Simulation summary

Task: estimate the r2SCAN+rVV10 result for C10H11CrNO2 (space group P21/m).
Answer: energy above hull (E_hull) 326 meV atom⁻¹, atomisation energy per atom 4.82 eV/atom and ρ 1.56 g/cm3

Task: estimate the r2SCAN+rVV10 shifted to the HSE06 gap result for SbH3C2O4F6 (space group No. 9).
Answer: 589 nm refractive index along an indicatrix axis inclined at 61° to a 1.44, refractive index along the b axis at 589 nm 1.48 and n(589 nm) at 18° from c 1.61

Q: What does GW (G0W0 from r2SCAN) give for La5O2NS4 (space group No. 12)?
A: The calculated smallest direct band-gap energy Eg,dir is 3.01 eV, the quasi-particle pole strength at the valence band top is 0.74, the quasiparticle weight at the conduction band minimum is 0.80, the calculated SOC-corrected band gap is 2.40 eV and the calculated direct band gap with SOC is 3.00 eV.

Task: estimate the r2SCAN result for PdPt7Bi2P2 (space group No. 139).
Answer: imaginary dielectric function ε2 (interband only) at 0.5 eV 104, imaginary dielectric function ε2 (interband only) at 0.75 eV 53, imaginary dielectric function ε2 (interband only) at 1 eV 43, imaginary dielectric function ε2 (interband only) at 1.25 eV 45, imaginary dielectric function ε2 (interband only) at 1.5 eV 33 and imaginary dielectric function ε2 (interband only) at 2 eV 18

Task: estimate the HSE06 result for BaGd2S4 (space group No. 62).
Answer: calculated smallest direct band-gap energy Eg,dir 2.62 eV

Task: estimate the r2SCAN result for ZrNbB4 (space group No. 71).
Answer: electron occupation of the 4d subshell per zirconium atom 3.0, centre of gravity of the occupied Zr 4d states with respect to the Fermi energy -4.44 eV, electron occupation of the 4d subshell per niobium atom 4.1, centre of gravity of the occupied Nb 4d states with respect to the Fermi energy -4.10 eV, electron occupation of the 2p subshell per boron atom 2.5 and centre of gravity of the occupied B 2p states with respect to the Fermi energy -5.60 eV

Task: estimate the r2SCAN result for Y4AuGa12 (space group No. 229).
Answer: cell volume per atom 18.9 Å³/atom

Q: What does r2SCAN give for Ir6Zn5Si (space group No. 71)?
A: The Drude plasma energy ħΩ_p is 6.37 eV, the root-mean-square Fermi velocity is 8.43 ×10⁵ m/s, the ρλ is 10.5 ×10⁻¹⁶ Ω m², the minimum plasma frequency is 6.14 eV, the highest plasma frequency ωp in any direction is 6.63 eV and the product of bulk resistivity and mean free path (ρ0λ) along the optimal axis is 9.97 ×10⁻¹⁶ Ω m².

Task: estimate the r2SCAN result for Co3Pd4 (space group No. 12).
Answer: volume magnetization μ0M 0.92 T and spin polarisation P(EF) -66 %

Task: estimate the r2SCAN+rVV10 result for LiAgI2 (space group No. 156).
Answer: dNN(Li–I) 2.75 Å and dNN(Ag–I) 2.81 Å

Q: What does r2SCAN give for Ca2Cu5Au12 (space group No. 166)?
A: The unscreened Drude plasma frequency ħω_p is 5.59 eV, the lowest principal unscreened plasma frequency is 4.78 eV, the plasmonic FOM (−Re ε/Im ε) at 633 nm is 1.2, the absorptance averaged over the solar spectrum in the opaque limit is 28 %, the luminous transmittance of a 10 nm thick film is 41 % and the hyperbolic bandwidth is 0.00 eV.

Q: What does HSE06 give for RaSrCrAmO6 (space group No. 15)?
A: The magnitude of the largest Am magnetic moment within atomic spheres is 3.93 Bohr magnetons and the magnitude of the largest Cr magnetic moment within atomic spheres is 2.49 Bohr magnetons.